When the (010) surface of Ni3Te2 (P21/m) (7.6 Å film) is calculated with DFT-PBE, the workfunction is 4.67 eV. When ordered Sn₀.₅Ge₀.₅S₁.₅Se₀.₅ (P1, no. 1) is calculated with DFT-r2SCAN, the cell length a is 5.835 Å, the b-axis lattice constant is 5.942 Å and the lattice constant c is 6.272 Å. When Ag₇Cu₆Al (Pm, no. 6) is calculated with DFT-PBEsol, the DOS near E_F (about ±0.4 eV) is 0.290 states/eV per atom. We ran PET-OMat-S (machine-learned potential) on Al substituting for Y (site 3 of 3) in Y3Sc4N7 (R3m) (1 in 9) and found that its substitutional energy is 2.26 eV.